DFT results

GLLB-SC run on HfTiO4 in Pmc21 finished: electron effective mass = 1.86 m_e